Calculated properties

- Zr2Sn (space group I4/mcm), neutral B interstitial, 24-atom cell, Zr-rich: r²SCAN+SOC defect formation energy 1.01 eV
- Mo₂Pt₅Rh₂(001) slab (space group C2/m), film thickness 15.6 Å: GGA-PBEsol work function 5.14 eV
- Al₉Ga₁₅PS₁₁Se₁₂ (space group P31m): r²SCAN (remark: doubtful) largest spin moment on one atom 0.028 μB
- Pd2AuZn (space group Fm-3m), (110) surface, 4.4 Å film: WC density of states within about 0.2 eV of the Fermi level 0.319 states/eV per atom
- IrYZn (space group P31m), Cd_Zn, 1 out of 9: SCAN+rVV10 density of states within about 0.4 eV of the Fermi level 0.432 states/eV per atom
- GaMnPd₁₄ (space group P4/mmm), neutral Hᵢ, supercell of 32 atoms: r²SCAN largest shift of a host atom 0.036 Å
- CrMo3C2N2 (space group P3m1): r²SCAN lattice constant a 2.833 Å, lattice constant c 11.13 Å, density 8.414 g/cm³, mean distance to the nearest neighbour 2.121 Å, shortest distance between two atoms 2.046 Å
- Ag₃CaGa₃ (space group P2₁/m): HSE12s calculated band gap 0.00 eV
- C₃Nb₂Zr₂ (space group R3̄m), neutral Nb_Zr, 28-atom simulation cell, with respect to the elemental phases: MACE-MPA-0 (machine-learned potential) defect formation energy 0.43 eV
- Ca₂GeS₄ (space group P2₁), As_S (site 3 of 4), 1 out of 16: r²SCAN+D3(BJ) net spin moment of the cell 1 μB, largest spin moment on one atom 0.388 μB
- Cu₆Pt (space group P1̄): HSE density of states within about 0.4 eV of the Fermi level 0.239 states/eV per atom
- Ni₄P₂Y (space group P4₂/mnm): PBEsol+DMFT largest lasting moment of a d shell in the paramagnet 0.087 μB, largest instantaneous moment of a d shell 1.007 μB, mass enhancement of the quasiparticles 1.363
- InGa4P2Sb3 (space group Cm), Pb substituting for Ga (next to 1 P and 3 Sb), 1 in 12: r²SCAN density of states within about 0.4 eV of the Fermi level 0.123 states/eV per atom
- 1T-NbS2 (space group P-3m1), Bi substituting for S, 1 in 18: r²SCAN+D3(BJ) density of states within about 0.4 eV of the Fermi level 0.459 states/eV per atom
- 2H-MoS2 (space group P63/mmc), Y substituting for Mo, 1 in 8: DD-RSH-CAM (remark: doubtful: the moment doesn't fit the electron count, so bands are partly filled on this k-mesh) net spin moment of the cell 2.5 μB, largest spin moment on one atom 0.695 μB
- F₄LiMn(110) slab (space group P2₁/c), film thickness 8.5 Å: r²SCAN+rVV10 net moment 0.67 μB/atom
- Ge₂LaLi (space group Pnma), As_Ge (4-fold site), 1 out of 16: HISS density of states within about 0.4 eV of the Fermi level 0.218 states/eV per atom
- chalcopyrite zinc germanium arsenide, Pd_Zn, dopant: Pd, 12.5%: HSE calculated widest gap near the Fermi level 0.420 eV, calculated gap between filled and empty levels 0.000 eV; vs measured: undoped ZnGeAs2 (I-42d): band gap = 1.15 eV
- CaINSr (space group P6₃mc), S_I, 1 out of 8: r²SCAN net spin moment of the cell 1 μB, largest spin moment on one atom 0.381 μB
- Hf₃PdRu₂ (space group P4/mmm): GGA-PBEsol elastic constant C33 230.5 GPa, elastic constant C44 73.95 GPa, Poisson's ratio (Hill average) 0.340, longitudinal speed of sound in a polycrystal 4.527 km/s, transverse speed of sound in a polycrystal 2.228 km/s, elastic Debye temperature 289.9 K
- FePt₅Zn₄(101) slab (space group P4/mmm), film thickness 11.1 Å: BEEF-vdW work function 4.63 eV
- K₂PdS₂ (space group Cmc2₁): r²SCAN+SOC (remark: doubtful) hole mass (harmonic mean over directions) 1.539 m_e
- Nb3S4 (space group P63/m), Ta substituting for Nb, 1 in 12: M06-SX density of states within about 0.4 eV of the Fermi level 0.235 states/eV per atom
- Sr2Ni3 (space group P-3m1), (10-10) surface, 3.5 Å film: r²SCAN surface energy 1.13 J/m2